{"formula": "the gas-phase oxidative addition PtCl2(CO)2 + CH3CH2I → Pt(C2H5)Cl2I(CO)2", "xc": "ωB97X-D3(BJ)", "C···I distance for the cleaved bond in the product [Å]": 3.34, "Mayer bond order of the broken C-I bond in the product": 0.03, "length of the newly formed Pt–C bond in the product [Å]": 2.08, "MBO of the newly formed Pt–C bond in the product": 0.82, "length of the newly formed Pt–I bond in the product [Å]": 2.61, "MBO of the newly formed Pt–I bond in the product": 0.79}
{"formula": "gaseous CI2⁺", "case": "doublet, cation of: diiodomethylene", "xc": "ωB97X-D3(BJ)", "C(center)–I(ligand) distance [Å]": 1.929, "I-C-I bond angle [°]": 141}
{"formula": "gas-phase oxidative addition Ru(PhEt) + CH3CH2I → Ru(C2H5)(PhEt)I", "case": "PhEt: ethylbenzene", "xc": "ωB97X-D3(BJ)", "r(C-I) for the reacting bond of reactant 2 [Å]": 2.13, "C–I Mayer bond order in the second reactant (reacting bond)": 1.03, "Hirshfeld stockholder charge on the C atom where the second reactant reacts [e]": -0.08}
{"formula": "the transition state of the gas-phase oxidative addition CuCl + CH3CH2I → Cu(C2H5)ClI", "case": "triplet path", "xc": "ωB97X-D3(BJ)", "interatomic distance R(C-I) of the cleaving bond [Å]": 2.29, "Mayer bond order of the scissile carbon–iodine bond": 0.72, "length of the forming Cu–C bond [Å]": 4.35, "Mayer's bond order for the nascent copper-carbon bond": 0.13, "length of the forming Cu–I bond [Å]": 2.49, "Mayer's bond order for the nascent copper-iodine bond": 0.96}
{"formula": "oxidative addition Ru(C6H6)(g) + CH3CH2I(g) → Ru(C2H5)(C6H6)I(g)", "xc": "ωB97X-D3(BJ)", "r(C-I) for the reacting bond of reactant 2 [Å]": 2.13, "C–I Mayer bond order in the second reactant (reacting bond)": 1.03, "Hirshfeld stockholder charge on the C atom where the second reactant reacts [e]": -0.08}
{"formula": "reactant complex of the gas-phase oxidative addition Mo(CH2CHCH2)Cp(CO) + CH3CH2I → Mo(CH2CHCH2)(C2H5)CpI(CO)", "case": "spin singlet", "xc": "ωB97X-D3(BJ)", "C–I distance (bond broken in the reaction) [Å]": 2.13, "MBO(C–I) for the bond broken during the reaction": 0.99, "Mo–C distance (bond formed in the reaction) [Å]": 3.94, "MBO of the Mo–C bond that forms in the reaction": 0.00, "Mo–I distance (bond formed in the reaction) [Å]": 2.72, "MBO of the Mo–I bond that forms in the reaction": 0.66}
{"formula": "gas-phase adduct of Rh(CH2CHCH2)(CO) with CH3CH2I preceding oxidative addition to form Rh(CH2CHCH2)(C2H5)I(CO)", "case": "spin singlet", "xc": "ωB97X-D3(BJ)", "C–I distance (bond broken in the reaction) [Å]": 2.13, "MBO(C–I) for the bond broken during the reaction": 1.00, "Rh–C distance (bond formed in the reaction) [Å]": 3.75, "MBO of the Rh–C bond that forms in the reaction": 0.00, "Rh–I distance (bond formed in the reaction) [Å]": 2.58, "MBO of the Rh–I bond that forms in the reaction": 0.51}
{"formula": "the transition state of the gas-phase oxidative addition RhCl(CO) + CH3CH2I → Rh(C2H5)ClI(CO)", "case": "triplet path", "xc": "ωB97X-D3(BJ)", "interatomic distance R(C-I) of the cleaving bond [Å]": 2.53, "Mayer bond order of the scissile carbon–iodine bond": 0.54, "length of the forming Rh–C bond [Å]": 2.12, "Mayer's bond order for the nascent rhodium-carbon bond": 0.59, "length of the forming Rh–I bond [Å]": 2.64, "Mayer's bond order for the nascent rhodium-iodine bond": 0.73}
{"formula": "transition state of the gas-phase oxidative addition Rh(C2H4)Cp + CH3CH2I → Rh(C2H4)(C2H5)CpI", "case": "reaction path with 2S+1 = 1", "xc": "ωB97X-D3(BJ)", "interatomic distance R(C-I) of the cleaving bond [Å]": 2.40, "Mayer bond order of the scissile carbon–iodine bond": 0.67, "length of the forming Rh–C bond [Å]": 2.59, "Mayer's bond order for the nascent rhodium-carbon bond": 0.28, "length of the forming Rh–I bond [Å]": 2.65, "Mayer's bond order for the nascent rhodium-iodine bond": 0.58}
{"formula": "transition state of the gas-phase oxidative addition RhCp + CH3CH2I → Rh(C2H5)CpI", "case": "S = 1 pathway", "xc": "ωB97X-D3(BJ)", "interatomic distance R(C-I) of the cleaving bond [Å]": 2.29, "Mayer bond order of the scissile carbon–iodine bond": 0.80, "length of the forming Rh–C bond [Å]": 2.38, "Mayer's bond order for the nascent rhodium-carbon bond": 0.28, "length of the forming Rh–I bond [Å]": 2.61, "Mayer's bond order for the nascent rhodium-iodine bond": 0.55}